Si2CN4 [Aea2], Gd on Si's site, with the pure elements as reservoirs; rev-vdW-DF2 with HSE06 band edges (remark: not converged with the cell's size; the guest's 4f shell is frozen; not checked against measurements); formation energy ΔEf with the Fermi level at the center of the bandgap 0.23 eV; favoured charge state with the Fermi energy at the middle of the band gap -1 e
rhombohedral MoS2, Ni at an interstitial site, chemical potentials referenced to the elemental phases; r2SCAN+rVV10 with HSE06 band edges (remark: a lower state may be missing; not checked against measurements); formation energy ΔEf with the Fermi level at the center of the bandgap 0.38 eV; favoured charge state with the Fermi energy at the middle of the band gap 0.00 e
GaAl7N8 [Cm], B replacing Al, ordered alloy, 4b site with 4 N nearest neighbors at an average distance of 1.89 Å, chemical potentials set to those of the pure elements; HSE06 (remark: not checked against measurements); formation energy ΔEf with the Fermi level at the center of the bandgap 2.42 eV; favoured charge state with the Fermi energy at the middle of the band gap 0.00 e; charge-state +2 formation energy (EF at the VB maximum) 2.35 eV; charge-state 0 formation energy (EF at the VB maximum) 2.42 eV
h-BN, P at an interstitial site, chemical potentials referenced to the elemental phases; HSE06 (remark: a lower state may be missing; not checked against measurements); formation energy ΔEf with the Fermi level at the center of the bandgap 5.86 eV; favoured charge state with the Fermi energy at the middle of the band gap 0.00 e; charge-state +3 formation energy (EF at the VB maximum) 2.86 eV; charge-state +2 formation energy (EF at the VB maximum) 3.28 eV; charge-state +1 formation energy (EF at the VB maximum) 4.01 eV; charge-state 0 formation energy (EF at the VB maximum) 5.86 eV
zinc blende GaP [F-43m], F replacing P, chemical potentials referenced to the elemental phases; HSE06 (remark: not checked against measurements); formation energy ΔEf with the Fermi level at the center of the bandgap -0.47 eV; favoured charge state with the Fermi energy at the middle of the band gap 0.00 e; charge-state +2 formation energy (EF at the VB maximum) -2.08 eV; charge-state 0 formation energy (EF at the VB maximum) -0.47 eV
zinc blende BAs, Ni replacing B, chemical potentials referenced to the elemental phases; HSE06 (remark: a hybrid suits this metal reservoir poorly; not checked against measurements); formation energy ΔEf with the Fermi level at the center of the bandgap 1.76 eV; favoured charge state with the Fermi energy at the middle of the band gap -1 e; charge-state +1 formation energy (EF at the VB maximum) 1.93 eV; charge-state 0 formation energy (EF at the VB maximum) 2.06 eV; charge-state -1 formation energy (EF at the VB maximum) 2.68 eV; charge-state -2 formation energy (EF at the VB maximum) 4.43 eV
β-MoSi2 [P6222], interstitial Cl, with the pure elements as reservoirs; HSE06 (remark: an unsure finite-size correction; a lower state may be missing; not checked against measurements); formation energy ΔEf with the Fermi level at the center of the bandgap 8.91 eV; favoured charge state with the Fermi energy at the middle of the band gap 1 e; charge-state +1 formation energy (EF at the VB maximum) 8.64 eV; charge-state -1 formation energy (EF at the VB maximum) 9.23 eV
HfZrO4 [Cmmm], Ge replacing Zr, chemical potentials referenced to the elemental phases; HSE06 (remark: a hybrid suits this metal reservoir poorly; not checked against measurements); formation energy ΔEf with the Fermi level at the center of the bandgap 6.51 eV; favoured charge state with the Fermi energy at the middle of the band gap 0.00 e; charge-state +2 formation energy (EF at the VB maximum) 5.62 eV; charge-state +1 formation energy (EF at the VB maximum) 6.01 eV; charge-state 0 formation energy (EF at the VB maximum) 6.51 eV; charge-state -2 formation energy (EF at the VB maximum) 14.47 eV
ZnTe [F-43m], H on Te's site, with the pure elements as reservoirs; HSE06 (remark: not checked against measurements); formation energy ΔEf with the Fermi level at the center of the bandgap 2.99 eV; favoured charge state with the Fermi energy at the middle of the band gap 1 e; charge-state +1 formation energy (EF at the VB maximum) 1.83 eV; charge-state -1 formation energy (EF at the VB maximum) 4.69 eV; charge-state -2 formation energy (EF at the VB maximum) 6.65 eV
cristobalite-like GeSe2 [I-42d], Cr on Ge's site, with the pure elements as reservoirs; r2SCAN+rVV10 with HSE06 band edges (remark: not checked against measurements); formation energy ΔEf with the Fermi level at the center of the bandgap 0.08 eV; favoured charge state with the Fermi energy at the middle of the band gap 0.00 e
cubic GaAs, Ir replacing Ga, chemical potentials referenced to the elemental phases; rev-vdW-DF2 with HSE06 band edges (remark: not checked against measurements); formation energy ΔEf with the Fermi level at the center of the bandgap 2.18 eV; favoured charge state with the Fermi energy at the middle of the band gap 0.00 e
t-HfO2, Sc replacing Hf, chemical potentials referenced to the elemental phases; r2SCAN with HSE06 band edges (remark: not checked against measurements); formation energy ΔEf with the Fermi level at the center of the bandgap 0.57 eV; favoured charge state with the Fermi energy at the middle of the band gap -1 e
α-quartz SiO2, Br replacing O, chemical potentials referenced to the elemental phases; rev-vdW-DF2 with HSE06 band edges (remark: not converged with the cell's size; not checked against measurements); formation energy ΔEf with the Fermi level at the center of the bandgap 5.06 eV; favoured charge state with the Fermi energy at the middle of the band gap 1 e
cubic InP [F-43m], Ti replacing In, chemical potentials referenced to the elemental phases; rev-vdW-DF2 with HSE06 band edges (remark: not checked against measurements); formation energy ΔEf with the Fermi level at the center of the bandgap -0.36 eV; favoured charge state with the Fermi energy at the middle of the band gap 1 e
fluorite CaF2, N at an interstitial site, chemical potentials referenced to the elemental phases; r2SCAN with HSE06 band edges (remark: a lower state may be missing; not checked against measurements); formation energy ΔEf with the Fermi level at the center of the bandgap 6.84 eV; favoured charge state with the Fermi energy at the middle of the band gap 0.00 e
diamond (C), substitutional Hf atom, chemical potentials referenced to the elemental phases; HSE06 (remark: a hybrid suits this metal reservoir poorly; not checked against measurements); formation energy ΔEf with the Fermi level at the center of the bandgap 13.36 eV; favoured charge state with the Fermi energy at the middle of the band gap 0.00 e; charge-state +1 formation energy (EF at the VB maximum) 12.86 eV; charge-state 0 formation energy (EF at the VB maximum) 13.36 eV
c-In2O3, Si replacing O, chemical potentials referenced to the elemental phases; rev-vdW-DF2 with HSE06 band edges (remark: an unsure finite-size correction; not checked against measurements); formation energy ΔEf with the Fermi level at the center of the bandgap -1.16 eV; favoured charge state with the Fermi energy at the middle of the band gap 6 e
hexagonal CdSe, O at an interstitial site, chemical potentials referenced to the elemental phases; HSE06 (remark: a lower state may be missing; not checked against measurements); formation energy ΔEf with the Fermi level at the center of the bandgap 0.44 eV; favoured charge state with the Fermi energy at the middle of the band gap 0.00 e; charge-state +1 formation energy (EF at the VB maximum) 0.18 eV; charge-state 0 formation energy (EF at the VB maximum) 0.44 eV
zinc blende AlSb, W replacing Al, chemical potentials referenced to the elemental phases; r2SCAN+rVV10 with HSE06 band edges (remark: not checked against measurements); formation energy ΔEf with the Fermi level at the center of the bandgap 4.29 eV; favoured charge state with the Fermi energy at the middle of the band gap 1 e
zinc-blende GeSi [F-43m], interstitial H, with the pure elements as reservoirs; rev-vdW-DF2 with HSE06 band edges (remark: not checked against measurements); formation energy ΔEf with the Fermi level at the center of the bandgap 1.24 eV; favoured charge state with the Fermi energy at the middle of the band gap -1 e
monoclinic ZrO2, Ca replacing Zr, chemical potentials referenced to the elemental phases; rev-vdW-DF2 with HSE06 band edges (remark: not checked against measurements); formation energy ΔEf with the Fermi level at the center of the bandgap 3.20 eV; favoured charge state with the Fermi energy at the middle of the band gap -2 e
alpha-quartz GeO2, In replacing Ge, chemical potentials referenced to the elemental phases; r2SCAN with HSE06 band edges (remark: not converged with the cell's size; not checked against measurements); formation energy ΔEf with the Fermi level at the center of the bandgap 2.55 eV; favoured charge state with the Fermi energy at the middle of the band gap -1 e
wurtzite AlN [P63mc], interstitial Pd, with the pure elements as reservoirs; r2SCAN with HSE06 band edges (remark: a lower state may be missing; not checked against measurements); formation energy ΔEf with the Fermi level at the center of the bandgap 6.98 eV; favoured charge state with the Fermi energy at the middle of the band gap 0.00 e
α-SnO [P4/nmm], As replacing Sn, chemical potentials referenced to the elemental phases; rev-vdW-DF2 with HSE06 band edges (remark: an unsure finite-size correction; not checked against measurements); formation energy ΔEf with the Fermi level at the center of the bandgap 1.55 eV; favoured charge state with the Fermi energy at the middle of the band gap 1 e